When BeSiO3 (Aem2) is calculated with HSEsol, the V/N is 10 Å³ per atom.

When trigonal Na2TaNbO4 (P-3m1) is calculated with r2SCAN, the formation energy per atom is -2.5 eV atom⁻¹.

We ran r2SCAN on monoclinic CdAlSiAs3 (10-1) (P21) and found that its γ_surf is 0.6 J/m².

When TiAl3 (tI8, I4/mmm) is measured, the shear modulus is 93 GPa (polycrystal, average of single-crystal constants) and the Young's modulus is 215.7 GPa (polycrystal, average of single-crystal constants). We ran r2SCAN on tetragonal TiAl3 (I4/mmm) and found that its shear modulus is 97 GPa and its E-modulus is 227 GPa.